Calculated properties

r2SCAN with HSE06 band edges predicts that the H interstitial in HfRu<sub>2</sub>Si (Fm-3m, no. 225) (growth conditions most conducive to defect formation) has a formation energy at the VBM for charge state +1 of 1.81 eV and a formation energy at the VBM for charge state 0 of 2.63 eV.